Simulation summary

PBEsol gives a (100)-oriented slab of NbNi8 (~11 Å thick ({110} of the parent cubic lattice)) an average DOS within approximately ±0.2 eV of the Fermi level of 1.435 states/eV per atom, a spin polarisation near the Fermi level of -49.01 % and a highest spin magnetic moment among all atomic sites of 0.612 μ_B.

HSE06 predicts that a (110)-oriented slab of GdHg (slab thickness of about 13 Å) has an average DOS within approximately ±0.2 eV of the Fermi level of 0.541 states/eV per atom, a spin polarisation near the Fermi level of 22.67 % and a highest spin magnetic moment among all atomic sites of 7.475 μ_B.

r2SCAN+SOC gives the (010) surface of TaSn2 [Fddd] (4.9 Å film) an average DOS within approximately ±0.2 eV of the Fermi level of 0.680 states/eV per atom.

PBEsol gives the (110) face of Hf2NbGa [P4/mmm] (4.9 Å thick film) an average DOS within approximately ±0.2 eV of the Fermi level of 1.171 states/eV per atom.

r2SCAN predicts that the (001) face of Ta2W [I4/mmm] (9.8 Å thick film) has an average DOS within approximately ±0.2 eV of the Fermi level of 0.636 states/eV per atom.

BEEF-vdW gives the (010) face of cerium diphosphide [P21/c] (6.2 Å thick film) an average DOS within approximately ±0.2 eV of the Fermi level of 1.576 states/eV per atom, a spin polarisation near the Fermi level of 75.98 % and a highest spin magnetic moment among all atomic sites of 0.663 μ_B.

PBEsol gives the (10-11) surface of Pt3Ag2 [R-3m] (7.2 Å film) an average DOS within approximately ±0.2 eV of the Fermi level of 1.121 states/eV per atom.

vdW-DF predicts that the (100) surface of In8Sn3 [C2/m] (5.1 Å film) has an average DOS within approximately ±0.2 eV of the Fermi level of 0.582 states/eV per atom.

r2SCAN+rVV10+SOC predicts that CaAuAs [P-6m2] has an average DOS within approximately ±0.2 eV of the Fermi level of 0.243 states/eV per atom and an average band velocity magnitude at EF of 4.420 10⁵ m/s.

r2SCAN predicts that the (110) face of CsCl-type YbIr (9.3 Å thick film) (remark: doubtful) has an average DOS within approximately ±0.2 eV of the Fermi level of 3.617 states/eV per atom.

r2SCAN+D3(BJ) predicts that the (10-11) surface of Ba2Pt2Al [R-3m] (15.0 Å film) (remark: doubtful: the cells may differ in a second way, such as a distortion that only some of them made, so their differences needn't come from the stated change) has an average DOS within approximately ±0.2 eV of the Fermi level of 0.606 states/eV per atom.

LDA gives YAg8 [I4/mmm] an average DOS within approximately ±0.2 eV of the Fermi level of 0.426 states/eV per atom.

rVV10 predicts that MnSnSe4 [C2/m] has an average DOS within approximately ±0.2 eV of the Fermi level of 0.308 states/eV per atom, a spin polarisation near the Fermi level of -5.40 %, a Voigt–Reuss–Hill shear modulus of 16.77 GPa, a VRH Young's modulus of 44.02 GPa, a highest spin magnetic moment among all atomic sites of 2.928 μ_B and a Poisson's ratio (Voigt–Reuss–Hill average) of 0.312.

PBEsol gives the (101) face of WAl [P4/nmm] (11.3 Å thick film) an average DOS within approximately ±0.2 eV of the Fermi level of 0.462 states/eV per atom.

vdW-DF2 gives the (100) face of BaMg2AgGa [I4mm] (9.3 Å thick film) an average DOS within approximately ±0.2 eV of the Fermi level of 0.814 states/eV per atom.

LDA predicts that the (10-11) face of Ir3Co2 [R-3m] (9.2 Å thick film) has an average DOS within approximately ±0.2 eV of the Fermi level of 1.559 states/eV per atom, a spin polarisation near the Fermi level of -20.42 % and a highest spin magnetic moment among all atomic sites of 1.657 μ_B.

HSE06 gives the (110) face of tetragonal germanium monophosphide (12.5 Å thick film) an average DOS within approximately ±0.2 eV of the Fermi level of 0.342 states/eV per atom.

HISS+SOC gives the (10-10) face of Rh2In2Sn [P-3m1] (7.7 Å thick film) an average DOS within approximately ±0.2 eV of the Fermi level of 0.386 states/eV per atom.

rVV10 predicts that the (0001) face of NbRu3 [P63/mmc] (8.7 Å thick film) has an average DOS within approximately ±0.2 eV of the Fermi level of 1.001 states/eV per atom.

rev-vdW-DF2 gives the (11-20) surface of Hf2GaC [R-3m] (9.8 Å film) an average DOS within approximately ±0.2 eV of the Fermi level of 0.588 states/eV per atom.

LDA gives La3Pt2NiIn3 [P-62m] an average DOS within approximately ±0.2 eV of the Fermi level of 0.798 states/eV per atom.

r2SCAN gives the (110) face of CaMgAgGa [F-43m] (7.3 Å thick film) an average DOS within approximately ±0.2 eV of the Fermi level of 0.516 states/eV per atom.

HSE06 gives tetragonal triuranium silicide an average DOS within approximately ±0.2 eV of the Fermi level of 1.034 states/eV per atom.

HSE12s predicts that the (101) face of CoCuSn4 [P4/mmm] (14.4 Å thick film) has an average DOS within approximately ±0.2 eV of the Fermi level of 0.307 states/eV per atom.